DFT results

Formula, Symmetry, Method, Result
NiAs-type MgTe, P63/mmc, r2SCAN+rVV10, "lowest optical vibration at Γ 95 cm⁻¹; highest vibration at Γ, with the longitudinal shift 311 cm⁻¹"
ZrCuLiS3, "P2_1/m, monoclinic", r2SCAN+rVV10, "lowest optical vibration at Γ 72 cm⁻¹; highest vibration at Γ, with the longitudinal shift 370 cm⁻¹; mean frequency of the polar vibrations 192 cm⁻¹"
Bi13O20, "R3, rhombohedral", r2SCAN+rVV10, "lowest optical vibration at Γ 32 cm⁻¹; highest vibration at Γ, with the longitudinal shift 646 cm⁻¹; mean frequency of the polar vibrations 84 cm⁻¹"
TlCuHfSe3, Cmcm, r2SCAN+rVV10, lowest optical vibration at Γ 32 cm⁻¹; top vibration frequency 223 cm⁻¹
AgLuSe2, "I4_1md, tetragonal", r2SCAN+rVV10, "lowest optical vibration at Γ -19 cm⁻¹; highest vibration at Γ, with the longitudinal shift 213 cm⁻¹"
Pd3Sb, "Cmcm, orthorhombic", r2SCAN, "lowest optical vibration at Γ 47 cm⁻¹; highest vibration at Γ, without the longitudinal shift 211 cm⁻¹"
AuCuH2S2, "P2/c, monoclinic", r2SCAN+D4, "lowest optical vibration at Γ 23 cm⁻¹; highest vibration at Γ, with the longitudinal shift 2497 cm⁻¹"
Li2AgSb, F-43m, r2SCAN+rVV10, "lowest optical vibration at Γ 111 cm⁻¹; highest vibration at Γ, with the longitudinal shift 312 cm⁻¹; mean frequency of the polar vibrations 157 cm⁻¹"
HgSr2Na2, "I4/mmm, tetragonal", r2SCAN, "lowest optical vibration at Γ 59 cm⁻¹; highest vibration at Γ, without the longitudinal shift 131 cm⁻¹"
Ho(NO3)3, P21/c, r2SCAN+D4, "lowest optical vibration at Γ 34 cm⁻¹; highest vibration at Γ, with the longitudinal shift 1601 cm⁻¹; least principal static permittivity 4.39"
ordered TlTe0.5S1.5, "Pnma, orthorhombic", r2SCAN+rVV10, "lowest optical vibration at Γ -18 cm⁻¹; highest vibration at Γ, with the longitudinal shift 370 cm⁻¹"
Al2MgSe4, "R-3m, rhombohedral", r2SCAN+rVV10, "lowest optical vibration at Γ 42 cm⁻¹; highest vibration at Γ, with the longitudinal shift 481 cm⁻¹"